Calculated properties

[PET-MAD-S 1.6+D3(BJ) (machine-learned potential)] CdSnSb2 [I-42d], -1.2% biaxial strain in the (100) plane: lowest q = 0 optical phonon frequency ν_opt (minus sign if imaginary) = 36.69 cm⁻¹
[rigid-ion Morse (force field)] zinc metasilicate [Amm2, No. 38]: lowest q = 0 optical phonon frequency ν_opt (minus sign if imaginary) = 52.49 cm⁻¹
[HSE] CdRh3 [P63/mmc, No. 194]: lowest q = 0 optical phonon frequency ν_opt (minus sign if imaginary) = 75.65 cm⁻¹
[PET-OMAD-S+D3(BJ) (machine-learned potential)] BiNa2Te4Y [P2/m, No. 10]: lowest q = 0 optical phonon frequency ν_opt (minus sign if imaginary) = 29.25 cm⁻¹
[PBEsol+D3] O2S3Sb2Sr2 [C2/m, No. 12]: lowest q = 0 optical phonon frequency ν_opt (minus sign if imaginary) = 69.00 cm⁻¹
[PET-MAD-S 1.6 (machine-learned potential)] As4Ga2In5P3 [R3m, No. 160]: lowest q = 0 optical phonon frequency ν_opt (minus sign if imaginary) = 28.06 cm⁻¹, mean κ_lat (T = 300 K) = 14.15 W m-1 K-1, in-plane (⊥ c) lattice thermal conductivity at 300 K = 14.68 W m-1 K-1, c-axis lattice thermal conductivity at 300 K = 13.09 W m-1 K-1, isotopically pure lattice thermal conductivity κ_pure at 300 K, averaged over x, y and z = 14.21 W m-1 K-1
[r2SCAN+D3(BJ)] Te2Ti3 [I4/mmm, No. 139]: lowest q = 0 optical phonon frequency ν_opt (minus sign if imaginary) = 64.50 cm⁻¹
[HSE] CuOSc2 [R3m, No. 160], -3% isotropic strain within the (0001) plane: lowest q = 0 optical phonon frequency ν_opt (minus sign if imaginary) = 141.8 cm⁻¹
[r²SCAN] CsScS2 [P63/mmc], -4.5% uniaxial strain along [1-100], other dimensions held: lowest q = 0 optical phonon frequency ν_opt (minus sign if imaginary) = 50.25 cm⁻¹
[HSE] Al5AsSb4 [R3m]: lowest q = 0 optical phonon frequency ν_opt (minus sign if imaginary) = 41.22 cm⁻¹
[BEEF-vdW] cubic inverse perovskite Ca3GeO, uniaxially strained by +0.75% along [001]: lowest q = 0 optical phonon frequency ν_opt (minus sign if imaginary) = 82.20 cm⁻¹
[PET-OMat-S (machine-learned potential)] AlAsB5P5 [Pm, No. 6], uniaxially strained by +2% along [010]: lowest q = 0 optical phonon frequency ν_opt (minus sign if imaginary) = 85.52 cm⁻¹